First-principles data

r2SCAN-D4//ωB97X-D3(BJ) gives the gas-phase ligand-exchange reaction Al(C2H5)2Cl + Zn(C2H5)2 → Al(C2H5)3 + Zn(C2H5)Cl (remark: not checked against measurements) an enthalpy of reaction at 298 K of 14.7 kJ mol⁻¹. PBE0-D3(BJ)//ωB97X-D3(BJ) predicts that the gas-phase proton-transfer reaction SiHCl2F + HF → SiHClF2 + HCl has an enthalpy of reaction at 298 K of -46.8 kJ mol⁻¹.